DFT results

Formula  Space group  System  Functional  Remark  Result  expt.
RbCrSe2  R3m  -  r2SCAN+rVV10  -  volume 24.4 Å³ per atom  -
Zn2TaN3(100) surface  Cmc2_1, orthorhombic  4.9 Å slab  HISS  doubtful: it includes the strain energy of another functional's geometry  surface energy 1.14 J/m²  -
CdAl4Sb2As2Se  Pm, monoclinic  -  DFT-PBEsol  -  onset of strong absorption (10 per μm) 2.170 eV; reflectance at 589 nm 36.41 %; refractive index at 589 nm 4.000; extinction coefficient at 589 nm 0.402; refractive index at 193 nm 1.020; extinction coefficient at 193 nm 2.274  -
U2W  I4/mmm, tetragonal  -  DFT (r2SCAN)  -  density of states within about 0.2 eV of the Fermi level 2.110 states/eV per atom; mean Fermi velocity 2.351 10⁵ m/s  -
Nb3B2(101) surface  P4/mbm, tetragonal  5.8 Å slab  BEEF-vdW  -  work function 3.95 eV  Nb3B2 (P4/mbm): work function = 3.37 eV (298 K)
LaGaAl  P63/mmc  Ge substituting for Ga, 1 in 8  DFT-PBEsol  -  density of states within about 0.4 eV of the Fermi level 0.635 states/eV per atom  -
VB2F8  C2/m, monoclinic  B_i (q = 0), cell size N_atoms = 33  HLE16  -  net spin moment of the cell 10 μB; largest spin moment on one atom 3.109 μB  -
BaLa2RuO6  R-3, rhombohedral  -  hybrid DFT (HSE06)  -  computed gap between filled and empty levels 2.109 eV; largest spin moment on one atom 1.416 μB  -
BaRhCu2(11-20) surface  R3m, rhombohedral  6.4 Å slab  hybrid DFT (HSE06)  -  density of states within about 0.2 eV of the Fermi level 0.378 states/eV per atom  -
Cr2Mn  P-3m1  (10-10) surface, 10.2 Å film  hybrid DFT (HSE06)  -  density of states within about 0.2 eV of the Fermi level 0.651 states/eV per atom  -
LiMnSb  P4/nmm  S substituting for Sb, 1 in 8  DFT-PBEsol  -  substitution energy -1.10 eV  -
Ti3Cu2Ga(110) surface  P4/mmm, tetragonal  7.9 Å slab  DFT (r2SCAN)  -  density of states within about 0.2 eV of the Fermi level 1.208 states/eV per atom  -